Crystal; Space group; Functional; Result
Cr₇N; C2/m, #12; DFT-r2SCAN; E_f -0.10 eV per atom
GaLaCa₃Sb₄; C2/m, #12; DFT-r2SCAN; net spin moment 0.00 Bohr magnetons per atom